DFT results

At the SOGGA level, a neutral Zn vacancy (14-fold site) in YCo2Zn10 in C2/m (26-atom cell) shows a density of states within about 0.4 eV of the Fermi level of 0.536 states/eV per atom, a spin polarisation near the Fermi level of -21.90 %, a net spin moment of the cell of 4.541 μB and a largest spin moment on one atom of 1.215 μB.
At the vdW-DF2 level, a β-SnTe(11-20) slab (d_slab = 17.8 Å) shows an ionization potential of 4.74 eV.